Within DFT (r2SCAN), rhombohedral Ni4SiTe2 (R-3m) is found to have a density of 7.24 g/cm³, an energy above competing phases of 45 meV/atom and a states at Fermi level of 0.60 per eV per atom.
Within DFT (r2SCAN), orthorhombic CdPd4Si3 (Pmn21) is found to have a density of 8.28 g/cm³, an energy above competing phases of 92 meV/atom, a cohesive energy of 4.36 eV/atom and a states at Fermi level of 0.23 per eV per atom.
monoclinic Gd2Po4O11 (C2/c) was studied in DFT (r2SCAN), where its density equals 8.99 g/cm³ and its cohesive energy equals 4.68 eV/atom.
Within DFT (r2SCAN), Be2SeS (P-4m2) is found to have a density of 3.40 g/cm³, an energy above competing phases of 16 meV/atom and a cohesive energy of 4.33 eV/atom.
Within r2SCAN+rVV10, Li4Tl(CN2)2(NH2) (Cmm2) is found to have a density of 3.26 g/cm³, an energy above competing phases of 71 meV/atom and a cohesive energy of 4.33 eV/atom.
monoclinic Be2GeO4 (P21/c) was studied in DFT (r2SCAN), where its density equals 3.89 g/cm³, its energy above competing phases equals 55 meV/atom and its cohesive energy equals 5.70 eV/atom. In experiments on Be2GeO4 (R-3), the density is 3.868 g/cm³.
tetragonal Al2Cu2Pt3 (I4/mmm) was studied in DFT-PBEsol, where its density equals 13.45 g/cm³, its energy above competing phases equals 60 meV/atom and its states at Fermi level equals 0.34 per eV per atom.
orthorhombic AlTcReB2 (Cmcm) was studied in DFT (r2SCAN), where its density equals 10.51 g/cm³, its energy above competing phases equals 82 meV/atom, its cohesive energy equals 6.34 eV/atom and its states at Fermi level equals 0.31 per eV per atom.
Within DFT (r2SCAN), KF (P63/mmc) is found to have a density of 2.57 g/cm³, an energy above competing phases of 15 meV/atom and a cohesive energy of 3.78 eV/atom. When KF (Fm-3m) is measured, the cohesive energy is 735 kJ/mol (atomization energy of the solid, per formula unit). When KF (cubic, Fm-3m) is measured, the density is 2.48 g/cm³ (298 K).
Within DFT (r2SCAN), ThRu2P2 (Pnma) is found to have a density of 10.03 g/cm³, an energy above competing phases of -32 meV/atom and a cohesive energy of 6.20 eV/atom.
Within DFT-PBEsol, tetragonal Co3Lu5 (P4/ncc) is found to have a density of 11.22 g/cm³ and a states at Fermi level of 0.68 per eV per atom.
orthorhombic AlSiO2N (Pca21) was studied in DFT (r2SCAN), where its density equals 2.69 g/cm³, its energy above competing phases equals 44 meV/atom and its cohesive energy equals 6.27 eV/atom.
Within DFT (r2SCAN), MgGa2SiN4 (Pmn21) is found to have a density of 4.69 g/cm³, an energy above competing phases of 6 meV/atom and a cohesive energy of 4.91 eV/atom.
Within r2SCAN+rVV10, 1T-SiTe2 (P-3m1) is found to have a density of 5.62 g/cm³, an energy above competing phases of 121 meV/atom, a cohesive energy of 3.24 eV/atom and a states at Fermi level of 0.489 per eV per atom. Experimentally, SiTe2 (phase not stated) has a density of 4.39 g/cm³.
mitrofanovite Pt3Te4 (R-3m) was studied in optB86b-vdW, where its density equals 10.92 g/cm³, its energy above competing phases equals -6 meV/atom and its states at Fermi level equals 0.31 per eV per atom.
HgGa2SiSb4 (I-42m) was studied in DFT (r2SCAN), where its density equals 6.01 g/cm³, its energy above competing phases equals 56 meV/atom and its cohesive energy equals 2.69 eV/atom.